Calculations on RuCo2NiSi8 in R3m, #160 with MACE-MPA-0 (machine-learned potential) yield a frequency of the lowest Γ-point optical mode (negative values denote imaginary frequencies) of 67.56 1/cm. Calculations on MgTe (magnesium telluride) in P6422, #181 with MACE-MPA-0 (machine-learned potential) yield a frequency of the lowest Γ-point optical mode (negative values denote imaginary frequencies) of 34.67 1/cm. Calculations on chalcopyrite MgSiAs2 in I-42d with DFT (PBEsol) yield a frequency of the lowest Γ-point optical mode (negative values denote imaginary frequencies) of 71.01 1/cm. Calculations on CaCd2Sb2 in P-3m1, #164 with r2SCAN meta-GGA yield a frequency of the lowest Γ-point optical mode (negative values denote imaginary frequencies) of 47.11 1/cm. Calculations on HfTe2 in P-3m1 (-1.5% uniaxial strain along [1-100]) with r²SCAN+rVV10 yield a frequency of the lowest Γ-point optical mode (negative values denote imaginary frequencies) of 94.60 1/cm. Calculations on Sc2InAl3N6 in C2/m, #12 with PET-OMat-S (machine-learned potential) yield a frequency of the lowest Γ-point optical mode (negative values denote imaginary frequencies) of -129.5 1/cm. Calculations on W2Ta in Fmmm, #69 (at the lattice parameters of W2Mo) with DFT (PBEsol) yield a frequency of the lowest Γ-point optical mode (negative values denote imaginary frequencies) of 124.4 1/cm. With MACE-MPA-0 (machine-learned potential), we obtain for AgAl5 in P2/m, #10 a frequency of the lowest Γ-point optical mode (negative values denote imaginary frequencies) of 69.81 1/cm. Calculations on HfNbC2 in P4/mmm, #123 with r2SCAN meta-GGA yield a frequency of the lowest Γ-point optical mode (negative values denote imaginary frequencies) of 187.7 1/cm. With DFT (PBE), we obtain for MoWO6 in P4/mmm (+1.5% biaxial strain in the (001) plane) a frequency of the lowest Γ-point optical mode (negative values denote imaginary frequencies) of -428.3 1/cm. With DFT (PBEsol), we obtain for MgZnTe2 in P-4m2 a frequency of the lowest Γ-point optical mode (negative values denote imaginary frequencies) of 50.64 1/cm. Calculations on ordered Ga0.25Al0.75N in Pm, #6 ((010) in-plane biaxial strain of +2%) with r2SCAN meta-GGA yield a frequency of the lowest Γ-point optical mode (negative values denote imaginary frequencies) of 178.1 1/cm, an average high-frequency dielectric constant of 4.545 and an isotropically averaged refractive index n(λ → ∞) of 2.132. With EAM (force field), we obtain for Cu2Co5Ni in P4/mmm a frequency of the lowest Γ-point optical mode (negative values denote imaginary frequencies) of 73.40 1/cm. Calculations on AlBNSb in P-6m2, #187 with PET-OMAD-S+D3(BJ) (machine-learned potential) yield a frequency of the lowest Γ-point optical mode (negative values denote imaginary frequencies) of -311.7 1/cm. Calculations on a two-dimensional crystal of MoSeTe with DFT (PBEsol) yield a frequency of the lowest Γ-point optical mode (negative values denote imaginary frequencies) of 136.5 1/cm. With DFT (PBEsol), we obtain for ordered Al0.5Ga0.5BAs2 in P-42m, #111 (at the lattice parameters of AlGaB2P4) a frequency of the lowest Γ-point optical mode (negative values denote imaginary frequencies) of 73.63 1/cm. Calculations on Sr2OTe in R-3m, #166 with DFT (PBE) yield a frequency of the lowest Γ-point optical mode (negative values denote imaginary frequencies) of 83.46 1/cm. Calculations on cubic strontium titanate in Pm-3m, #221 with vdW-DF-cx yield a frequency of the lowest Γ-point optical mode (negative values denote imaginary frequencies) of 18.85 1/cm. With SevenNet-0 (machine-learned potential), we obtain for Ta2WRu9 in P4/mmm a frequency of the lowest Γ-point optical mode (negative values denote imaginary frequencies) of 43.93 1/cm. Calculations on D019 yttrium trialuminide in P63/mmc, #194 ((0001)-plane biaxial strain: -3.6%, cell clamped out of plane) with DFT-LDA yield a frequency of the lowest Γ-point optical mode (negative values denote imaginary frequencies) of 145.8 1/cm. With PET-OMat-S (machine-learned potential), we obtain for HfCrAlC in P63mc, #186 a frequency of the lowest Γ-point optical mode (negative values denote imaginary frequencies) of 66.72 1/cm. Calculations on ordered Cd0.5Zn0.5MnS2 in Pm, #6 with MACE-MPA-0 (machine-learned potential) (remark: not the ground state) yield a frequency of the lowest Γ-point optical mode (negative values denote imaginary frequencies) of 50.09 1/cm. Calculations on CdSnF6 in R-3, #148 ((0001) in-plane biaxial strain of +3%) with DFT (PBE) yield a frequency of the lowest Γ-point optical mode (negative values denote imaginary frequencies) of 60.09 1/cm, an average high-frequency dielectric constant of 2.203, an isotropically averaged refractive index n(λ → ∞) of 1.484 and a birefringence (n_e − n_o) of 0.000. With DFT-LDA, we obtain for AlH3 in R-3c (-1.6% biaxial strain in the (0001) plane) a frequency of the lowest Γ-point optical mode (negative values denote imaginary frequencies) of 270.8 1/cm. With Stillinger-Weber (force field), we obtain for ordered Hg0.5Zn0.5S0.875Se0.125 in P3m1, #156 (-1.5% strain applied along the [0001] axis) a frequency of the lowest Γ-point optical mode (negative values denote imaginary frequencies) of 24.59 1/cm. Calculations on GaAl2P2As in Cm, #8 with SevenNet-0 (machine-learned potential) yield a frequency of the lowest Γ-point optical mode (negative values denote imaginary frequencies) of 68.80 1/cm. With SevenNet-l3i5+D3(BJ) (machine-learned potential), we obtain for ZrHf3O8 in C222 a frequency of the lowest Γ-point optical mode (negative values denote imaginary frequencies) of 97.43 1/cm. With r2SCAN meta-GGA, we obtain for ordered InSb0.75P0.25 in P-43m, #215 (+1.5% strain applied along the [110] axis) a frequency of the lowest Γ-point optical mode (negative values denote imaginary frequencies) of 45.07 1/cm. With PET-OMAD-S (machine-learned potential), we obtain for a sheet of TlGaS2 a frequency of the lowest Γ-point optical mode (negative values denote imaginary frequencies) of 45.74 1/cm. Calculations on NiSi2 in Fm-3m (+1.5% biaxial strain in the (001) plane) with MACE-MPA-0 (machine-learned potential) yield a frequency of the lowest Γ-point optical mode (negative values denote imaginary frequencies) of 251.8 1/cm. Calculations on wurtzite gallium nitride with DFT (PBEsol) yield a frequency of the lowest Γ-point optical mode (negative values denote imaginary frequencies) of 137.9 1/cm. Calculations on Ag3Cu3Ga2 in P-6m2 with MACE-MPA-0 (machine-learned potential) yield a frequency of the lowest Γ-point optical mode (negative values denote imaginary frequencies) of 42.30 1/cm.